First-principles data

Co3PdSb8 in #10 was studied in r2SCAN meta-GGA, where its Im ε_inter at ħω = 0.5 eV equals 12, its Im ε_inter at ħω = 0.75 eV equals 10, its Im ε_inter at ħω = 1 eV equals 18, its Im ε_inter at ħω = 1.25 eV equals 27, its Im ε_inter at ħω = 1.5 eV equals 25 and its Im ε_inter at ħω = 2 eV equals 25.
NbV5Ir2 in #115 was studied in r2SCAN meta-GGA, where its Im ε_inter at ħω = 0.5 eV equals 74, its Im ε_inter at ħω = 0.75 eV equals 88, its Im ε_inter at ħω = 1 eV equals 58, its Im ε_inter at ħω = 1.25 eV equals 47, its Im ε_inter at ħω = 1.5 eV equals 47 and its Im ε_inter at ħω = 2 eV equals 40.
Within r2SCAN meta-GGA, PdCuZnGa in #216 is found to have an Im ε_inter at ħω = 0.5 eV of 8.7, an Im ε_inter at ħω = 0.75 eV of 2.6, an Im ε_inter at ħω = 1 eV of 1.3, an Im ε_inter at ħω = 1.25 eV of 0.90, an Im ε_inter at ħω = 1.5 eV of 0.69 and an Im ε_inter at ħω = 2 eV of 0.61.
Within r2SCAN meta-GGA, ScMnP in #189 is found to have an Im ε_inter at ħω = 0.5 eV of 26, an Im ε_inter at ħω = 0.75 eV of 25, an Im ε_inter at ħω = 1 eV of 23, an Im ε_inter at ħω = 1.25 eV of 23, an Im ε_inter at ħω = 1.5 eV of 25 and an Im ε_inter at ħω = 2 eV of 19.
Tb2Co2I in P63/mmc was studied in r2SCAN meta-GGA, where its Im ε_inter at ħω = 0.5 eV equals 36, its Im ε_inter at ħω = 0.75 eV equals 19, its Im ε_inter at ħω = 1 eV equals 13, its Im ε_inter at ħω = 1.25 eV equals 14, its Im ε_inter at ħω = 1.5 eV equals 14 and its Im ε_inter at ħω = 2 eV equals 14.
Within r2SCAN meta-GGA, LaPd2CuGa2 in Cmmm is found to have an Im ε_inter at ħω = 3 eV of 9.2 and an Im ε_inter at ħω = 5 eV of 7.9.
Within r2SCAN meta-GGA, Ba2Bi2O5 in #123 is found to have an Im ε_inter at ħω = 0.5 eV of 0.06, an Im ε_inter at ħω = 0.75 eV of 1.6, an Im ε_inter at ħω = 1 eV of 1.1, an Im ε_inter at ħω = 1.25 eV of 0.94, an Im ε_inter at ħω = 1.5 eV of 0.97 and an Im ε_inter at ħω = 2 eV of 3.5.
ScMgZr2 in P4/mmm was studied in r2SCAN meta-GGA, where its Im ε_inter at ħω = 3 eV equals 14 and its Im ε_inter at ħω = 5 eV equals 4.8.
Ti2PS in #160 was studied in r2SCAN meta-GGA, where its Im ε_inter at ħω = 3 eV equals 9.3 and its Im ε_inter at ħω = 5 eV equals 8.5.
ScIr2SiB in #107 was studied in r2SCAN meta-GGA, where its Im ε_inter at ħω = 3 eV equals 13 and its Im ε_inter at ħω = 5 eV equals 10.
Sr3MgZn in Cmcm was studied in r2SCAN meta-GGA, where its Im ε_inter at ħω = 0.5 eV equals 69, its Im ε_inter at ħω = 0.75 eV equals 29, its Im ε_inter at ħω = 1 eV equals 18, its Im ε_inter at ħω = 1.25 eV equals 16, its Im ε_inter at ħω = 1.5 eV equals 13 and its Im ε_inter at ħω = 2 eV equals 5.7.
Ba2Ag3AlSn4 in #115 was studied in r2SCAN meta-GGA, where its Im ε_inter at ħω = 0.5 eV equals 36, its Im ε_inter at ħω = 0.75 eV equals 23, its Im ε_inter at ħω = 1 eV equals 14, its Im ε_inter at ħω = 1.25 eV equals 10, its Im ε_inter at ħω = 1.5 eV equals 12 and its Im ε_inter at ħω = 2 eV equals 15.